gaseous WO(OMe)4 by PBE0-D3(BJ) -> dipole moment 2.42 D, HOMO energy level -8.06 eV, calculated E_gap (HOMO-LUMO) 6.06 eV, zero-point correction 450.4 kJ/mol, standard molar entropy at 298 K 523 J/(mol K), harmonic wavenumber of the strongest infrared band 567 1/cm
clean Si0.75Ge0.25(001)-2×1, band of the Si-Si stretch of SiH2 bonded to two Si (mixed with the motion of the slab's own bonds; Si-Si stretch of SiH2 bonded to Si; one mode per cell) at the reacting site after the step Si2H6(g) → Si2H5* + H* (at the two atoms of one dimer (bare Si and bare Si)), 2.4 nm² cell by GGA-PBEsol (remark: the product may have lower forms) -> mean internuclear distance r of the bonds taking part in the stretch 2.344 Å
NH2 adsorbed on Mo(110) precovered with 10.7 F per nm², 1.12 nm² cell by rev-vdW-DF2 (remark: the layer has a lower arrangement that the search missed) -> net atoms-in-molecules (AIM) charge of the adsorbate -0.39 e, adsorbate-induced work function change -0.34 eV, maximum harmonic vibrational wavenumber of the adsorbate 3415 1/cm
the gas-phase reaction CH2CHNH2 → CH2CH + NH2 by rev-vdW-DF2//PBE0-D3(BJ) (remark: not checked against measurements) -> ΔH_rxn at 298 K 434.2 kJ/mol
Ga on As's site near the interface of pseudomorphic Al0.25Ga0.75As on GaAs(001), 4.9 Å into the Al0.25Ga0.75As from interface 1, at a site bonded to 1 Al + 3 Ga by HISS (remark: one site in one model; shallow levels aren't counted) -> stable defect charge at E_F − E_V = 0, with E_V that of GaAs 1 e, lowest-energy charge state with the Fermi level at the GaAs CBM -2 e
reaction RuO(MeCp)* → Ru(MeCp)* + O* on Ru(0001) by rev-vdW-DF2 (remark: this method missed its lab check) -> barrier height from the adsorbed reactant to the transition state 0.16 eV
amorphous oxide of In and Zn in the atomic ratio 2:1, H atom (neighbours In at 1.85 Å (which has 4 O), In at 1.88 Å (4 O); nearest O at 2.57 and 2.59 Å) at an O vacancy holding two H (charge +1; as two H on metals; the missing O was bonded to 3 In and 1 Zn; nearest metals In at 2.2 Å, In at 2.2 Å, In at 2.5 Å, Zn at 2.6 Å and In at 3.3 Å) by LAK on r2SCAN geometries (remark: a learned potential made the glass; the structure isn't a minimum in HSE06; this form is never the stable one in HSE06) -> atomic s spin population ρ_s in the PAW sphere 0.012 electrons
Cu3Au-type TiIr₃, r2SCAN structure by PBEsol + Boltzmann transport with a constant mean free path (remark: not checked against measurements) -> orbital MR (B ⊥ I, Bλ = 100 T nm, three-axis average) 1.1 %, orbital MR (B ⊥ I, Bλ = 1000 T nm, three-axis average) 32 %, orbital LMR at B × MFP = 100 T nm (mean of three axes) 0.45 %, orbital LMR at B × MFP = 1000 T nm (mean of three axes) 7.0 %
amorphous SiO₂ surface at a coverage of 4.1 OH per nm², O atom (in H2HfO2; bonded to H and Hf; one of 2 alike) of the adsorbed product of the step O-H* + O-Hf(OH)3* → (O)2Hf(OH)2* + H2O (earlier: HfCl4 binds at O-H and loses Cl as HCl, then H2O replaces the grafted group's Cl with OH, releasing HCl (three times)), coverage 0.69 per nm² by r2SCAN+rVV10 (remark: one small patch, and a learned potential made the glass; the surface is metastable, as it has a lower form; the product may have lower forms) -> r(O-H) 0.95 Å, r(O-Hf) 1.90 Å, z coordinate relative to the highest non-hydrogen atom of the slab without adsorbate 2.2 Å
gas-phase reaction Ru(CH2CHCH2)2(cod) → RuH(CH2CHCH2)(cod) + CH2CCH2, cod: 1,5-cyclooctadiene by transition-state theory on r2SCAN-D4//ωB97M-V with Lindemann falloff (remark: the same calculation in ωB97M-V missed its lab check on main-group rates; the saddle lies below the separated products; a bond opens before this saddle, over an unknown barrier) -> upper bound on the rate constant as log10(k/s⁻¹), 300 °C, 100 Pa N₂ 0.7
P1 Pd5 Sn1 (space group P4/mmm) by r2SCAN + Boltzmann transport with electron-phonon scattering (remark: this method missed its lab check) -> phonon-limited electrical resistivity along a at 295 K 21.0 μΩ cm, phonon-limited electrical resistivity along c at 295 K 17.7 μΩ cm, phonon-limited ρ (295 K, from direction-averaged σ) 19.8 μΩ cm, electron mean free path λ at 295 K, from the ρλ product and the phonon-limited resistivity 7.22 nm
interstitial H in amorphous In-Zn oxide (In:Zn = 1:3), 153-atom sample no. 7 by HISS + transition-state theory with r2SCAN prefactors (remark: a learned potential made the glass; the activation energy is too high, to judge by measurements) -> log10 D (cm²/s) at 100 °C, q = +1 -19.7, log10 D (cm²/s) at 200 °C, q = +1 -15.5, log10 D (cm²/s) at 300 °C, q = +1 -12.8, log10 D (cm²/s) at 400 °C, q = +1 -10.9
fluorite-type CoSi₂(111)/F (3.3 nm⁻²)/CoSi₂(111) junction with both leads Si-terminated, listed from the bottom up, close-packed rows parallel, the two leads aligned by r²SCAN (remark: an idealized interface) -> Bader charge per area on the F (positive = electron loss) -3.2 e/nm²
initially clean AlN(10-10) with 6.5 adsorbed HF molecules per nm², removal of one surface atom as NH3(g), 0.93 nm² cell by rev-vdW-DF2//r2SCAN+rVV10 (remark: not checked against measurements; an upper bound) -> removal energy of the most easily removed site found, with surface species providing any ligands 6.13 eV
the gas-phase reaction CHCCHCHCCH → CHCCHCCCH + H by PBE0-D3(BJ) -> ΔH_rxn at 298 K 405.1 kJ/mol, molar reaction entropy at 298 K, 1 bar 136 J/(mol K)
copper in place of an ruthenium atom in amorphous Ru₃₇Ta₃₇N₂₆, mean over sites by PBEsol on r2SCAN geometries (remark: not checked against measurements; a learned potential made the glass; only 2 sites gave a value; sites were chosen for an easy hop of the host's atom) -> energy barrier for hopping into an adjacent Ru vacancy 0.78 eV